{"formula": "BiZn2CdSb", "sg": "P-3m1", "xc": "r²SCAN", "volume [Å³ per atom]": 25.1}